Calculated properties

Ti5FeZn4 [P4/mmm] by PBEsol+SOC => electronic DOS in a window of about ±0.2 eV centered on the Fermi energy 0.714 states/eV per atom, maximum local spin moment 0.462 Bohr magnetons, maximum absolute m_orb over all atomic sites 0.008 Bohr magnetons
Fe5CoNi [Cm], -4.5% biaxial strain in the (100) plane, other dimensions held by GAM => electronic DOS in a window of about ±0.2 eV centered on the Fermi energy 0.777 states/eV per atom, spin polarisation in the vicinity of the Fermi level -66.88 %, maximum local spin moment 2.805 Bohr magnetons, E_strain 66.43 meV per atom, average in-plane stress (tensile positive) -21.04 GPa